Simulation summary

| Formula | Case | Method | Remark | Log10 of the forward rate constant in s⁻¹ (200 °C) | Log10 of the forward rate constant in s⁻¹ (300 °C) | Log10 of the forward rate constant in s⁻¹ (400 °C) |
|---|---|---|---|---|---|---|
| loss of one H atom from adsorbed SiH2I2 to the Cu(111) surface, leaving SiHI2* and H* | - | harmonic transition-state theory on optB88-vdW//rev-vdW-DF2 | the same calculation in rev-vdW-DF2 missed its lab check on barriers; an adsorbate has partly split; the barrier may be far too high, as the path may not begin at the reactant's lowest pose; it probably has a faster way to split; only an estimate, as no saddle converged; a reactant or product has no intact minimum | 6.7 | 7.9 | 8.7 |
| reaction Ir(EtCp)(cod)* → Ir(cyclo[C(CHCH3)CHCHCHCH])(cod)* + H* on Ir(111) precovered with 1.2 (EtCp) per nm² | 1.61 nm² cell, cod: 1,5-cyclooctadiene | harmonic transition-state theory on r2SCAN+rVV10//rev-vdW-DF2 | the same calculation in rev-vdW-DF2 missed its lab check on clean surfaces' barriers; the barrier may be too high, as the path starts above the reactants' lowest state; may be too fast, as any rise to the separated fragments isn't counted | 4.9 | 6.1 | 7.1 |